compound, symmetry, case, method, remark, result
Au₂Pd, "I4/mmm, no. 139", "(0 0 1) slab, t_film = 11.8 Å", GGA-PBE, -, density of states within about 0.2 eV of the Fermi level 0.442 states/eV per atom
awaruite (FeNi₃), -, "(1 1 1) slab, t_film = 10.2 Å", GGA-PBE, -, density of states within about 0.2 eV of the Fermi level 0.829 states/eV per atom; spin polarisation near the Fermi level -66.65 %; largest spin moment on one atom 3.003 μB
ordered Hf₀.₅Zr₀.₅Si, "P2₁/m, no. 11", "(0 1 0) slab, t_film = 5.7 Å", PW91, -, density of states within about 0.2 eV of the Fermi level 0.397 states/eV per atom
Mo₂Ti, "Fmmm, no. 69", "(0 0 1) slab, t_film = 13.1 Å", LDA, -, density of states within about 0.2 eV of the Fermi level 1.031 states/eV per atom
RhAsI, P3m1, "sheet, 3 layers", GGA-PBE, -, density of states within about 0.2 eV of the Fermi level 0.549 states/eV per atom
InAgYNa, -, "(110)-oriented film, thickness ≈ 8 Å, Cd substituted for the outermost In", GGA-PBE, -, density of states within about 0.2 eV of the Fermi level 0.808 states/eV per atom
orthorhombic NiGe, -, "(1 0 0) slab, t_film = 10.8 Å", LDA, -, density of states within about 0.2 eV of the Fermi level 0.462 states/eV per atom
C54 TiSi₂, "Fddd, no. 70", "(1 0 0) slab, t_film = 4.8 Å", GGA-PBEsol, -, density of states within about 0.2 eV of the Fermi level 0.617 states/eV per atom
Zr₂Cu, "C2/m, no. 12", -, r2SCAN+D3(BJ)-ATM, -, density of states within about 0.2 eV of the Fermi level 0.921 states/eV per atom
L12 Al₃Sc, -, "(1 1 1) slab, t_film = 7.1 Å", LDA, -, density of states within about 0.2 eV of the Fermi level 0.580 states/eV per atom
VNbN₂, "P-6m2, no. 187", -, LDA, -, density of states within about 0.2 eV of the Fermi level 0.318 states/eV per atom; mean Fermi velocity 3.247 10⁵ m/s
Al₂YGe₂, "P-3m1, no. 164", -, LDA, -, density of states within about 0.2 eV of the Fermi level 0.305 states/eV per atom
Sn₅Ba, "P6/mmm, no. 191", -, LDA, doubtful, density of states within about 0.2 eV of the Fermi level 0.419 states/eV per atom
Ta₃CN₂, "Cm, no. 8", "(0 1 0) slab, t_film = 7.4 Å", r²SCAN, -, density of states within about 0.2 eV of the Fermi level 0.463 states/eV per atom
TiCrO4, Cmmm, -, WC, -, density of states within about 0.2 eV of the Fermi level 0.261 states/eV per atom; spin polarisation near the Fermi level 100 %; largest spin moment on one atom 2.038 μB
zinc-blende Sn₀.₅Ge₀.₅, -, -, PBE+D3, doubtful, density of states within about 0.2 eV of the Fermi level 0.038 states/eV per atom